Crystal & Symmetry & Case & Functional & Film RI at 193 nm & Optical constant k of the film at 193 nm \\
\hline
Mg3HfTaN5 & P-1 & gap: HSE06, wavelength: 193, period: 100, width: 30, height: 150 & r²SCAN with the gap of HSE06, with independent particles & 2.38 & 1.16 \\
HfO₃Pb & R3̄, #148 & gap: G0W0, wavelength: 193, period: 100, width: 30, height: 150 & r²SCAN with the gap of G₀W₀@r²SCAN, with independent particles & 2.72 & 1.01 \\